formula	symmetry	system	theory	remark	result
P on N's site beside a vacancy of N in free-standing monolayer h-BN	-	-	DFT-HSE06	such sites, shapes and spins missed their lab check	total magnetic moment (spin only) in charge state +1 0.0 Bohr magnetons; d_min(P–B) in charge state +1 1.86 Å; q_Bader(P), charge state +1 -0.50 e; total magnetic moment (spin only) in charge state 0 1 Bohr magnetons; d_min(P–B) in charge state 0 1.86 Å; q_Bader(P), charge state 0 -0.58 e
β-Si3N4(0001) with surface densities of 6.0 nm⁻² for NH2 and 6.0 nm⁻² for NH	-	band of the antisymmetric N-H stretch of NH2 bonded to Mo (mixed with the antisymmetric N-H stretch of weakly hydrogen-bonded NH2 bonded to Si; one mode per cell) at the reacting site after the step N-MoF5* + NH3 → N-MoF4(NH2)* + HF (earlier: MoF6 binds at N-H and loses F as HF; one surface proton had also moved), cell area 1.5 nm²	DFT-PBEsol	such values missed their lab check in r2SCAN+rVV10; the product may have lower forms	vibrational frequency in the harmonic approximation 3535 1/cm
free-standing HfO2 slab (parent phase: tetragonal P42/nmc, orientation: (101), cation layers: 5)	-	Miller indices refer to a 3.6 × 3.6 × 5.2 Å cell, 1 O per 45 Å² cell on each surface replaced by 2 F each	LDA on r2SCAN+rVV10 geometries	not checked against measurements; the bare film is only metastable; it may have no barrier to the lower form; only metastable	E_sub per substitution of 2 F for one O on the pristine slab, using HF and producing H2O (negative when energetically favoured) -2.614 eV
clean InAs(110) surface	-	reaction Sb(CH3)3(g) → Sb(CH3)2* + CH3* (dissociative adsorption; Sb(CH3)2 goes to the As atom and CH3 to the In atom) at two bonded surface atoms (bare In and bare As), 1.57 nm² surface cell	RPBE//r2SCAN+rVV10	not checked against measurements	reactant adsorption energy (negative if bound) -0.13 eV; energy change on going from the separated reactants to the product 0.04 eV
non-crystalline In–Ga–Zn oxide with [In]:[Ga]:[Zn] = 1:1:4	-	Ga atom (bonded to 4 O; 3.85 Å from the defect) at an O vacancy with one H 4.2 Å away (charge -1; as H on metal; the missing O was bonded to 4 Zn; the metals nearest to the vacant site are Zn at 1.5 Å, Zn at 1.7 Å, In at 2.1 Å, Zn at 2.7 Å and Zn at 3.3 Å)	DFT-r2SCAN	such values missed their lab check; a learned potential made the glass; it may ionize in a larger cell; metals trap two of the electrons, and in HSE06 such forms are almost never as stable as charge +1	⁷¹Ga quadrupolar coupling constant C_Q -13.7 MHz; quadrupole asymmetry parameter η 0.59
theta-Al2O3	C2/m	interstitial Zn, in the lowest form on its migration path	DFT-r2SCAN	not checked against measurements	lowest of the three principal elastic dipole components, charge +2, Fermi level pinned to the VBM (positive = lattice dilation) 5.7 eV; intermediate principal value of the elastic dipole tensor (positive = expansive) for charge state +2, Fermi level at the VBM 18.5 eV; maximum eigenvalue of the elastic dipole tensor Pij for q = +2 and EF = E_VBM (positive = expansive) 28.1 eV
Ru(EtCp)(DMPD)–purge–HCOOH–purge sequence for thermal ALD of Ru on a Ru(10-11) substrate	-	doses: 10 Pa for 2 s then 100 Pa for 10 s, with 5 s purges, dmpd: 2,4-dimethylpentadienyl	a mean-field microkinetic model on optB88-vdW//rev-vdW-DF2 (worse than guessing on published processes)	this model missed its lab check; the model has no sink for the precursor's carbon, so any that stays limits growth	lower limit of the ALD temperature window (scanned from 50 to 400 °C) 325 °C
AlN	-	complex of sulfur incorporated on the nitrogen sublattice and zirconium incorporated on the aluminum sublattice, charge +1, spin 1/2, about Cs symmetry, nucleus: Al with 3 N at 1.85 to 1.86 Å and 1 S at 2.20 Å, 3.75 Å from the atom with the most spin, mean of 2 alike	r2SCAN on HSE06 geometries	-	²⁷Al quadrupolar coupling constant 12.0 MHz; Voronoi atomic spin population ρ 0.007 electrons